Simulation summary

With HSE06, we obtain for a hafnium atom occupying an indium lattice site (HfIn) (next to 2 As and 2 Sb) in monoclinic As3GaIn3Sb (space group Pm, no. 6) (1 in 12) a calculated HOMO-LUMO gap of 0.000 eV. With TM, we obtain for 1T-vanadium(IV) sulfide a net magnetization of 0.3 μ_B/atom. With HSE06, we obtain for Hf4CoZn (space group P4/mmm) a density of states within about 0.4 eV of the Fermi energy of 0.485 states/eV per atom, a near-EF spin polarization of -10.42 % and a maximum atom-resolved spin moment of 1.721 μ_B. With GW (G0W0@HSE06), we obtain for a sheet of MoSeTe (space group P63mc) (2 layers) a calculated energy band gap of 1.2 eV. Calculations on Y2Fe3Al (space group R-3m) with optPBE-vdW yield a density of states within about 0.4 eV of the Fermi energy of 0.979 states/eV per atom, a near-EF spin polarization of -23.05 % and a maximum atom-resolved spin moment of 1.510 μ_B. Calculations on a niobium atom occupying a nickel lattice site (NbNi) in wolframite-type nickel(II) molybdate (1 in 4) with r²SCAN (remark: not the ground state; doubtful) yield a total spin moment ms of the cell of 3 μ_B and a maximum atom-resolved spin moment of 1.580 μ_B. Calculations on a (110)-oriented orthorhombic Cu2O3Si surface (space group Cmc21, no. 36) (4.7 Å film) with GW (G0W0@PBEsol) yield a calculated Eg (direct) of 3.740 eV. With r²SCAN, we obtain for a (100)-oriented surface of tetragonal Zr4NiGe (zirconium nickel germanide) (space group I422, no. 97) (6.5 Å film) a WF of 3.0 eV. With EAM (force field), we obtain for MoW3Au8 (space group Imm2) a volume of 18 Å^3/atom. With SevenNet-l3i5 (machine-learned potential), we obtain for a (010)-oriented monoclinic NOSc2 surface (space group C2/c, no. 15) (12.5 Å film) a surface energy per unit area of 1.6 J/m². With HSE06, we obtain for a neutral Co-on-Zr antisite (14-fold site) in Zr6CoSe2 (space group P31m) (27-atom cell) a near-EF spin polarization of 4.22 %, a total spin moment ms of the cell of 4.574 μ_B and a maximum atom-resolved spin moment of 1.937 μ_B. Calculations on a (100)-oriented surface of tetragonal YBiSe (yttrium bismuth selenide) (space group P4/nmm, no. 129) (6.3 Å film) with TASK yield a WF of 4.2 eV.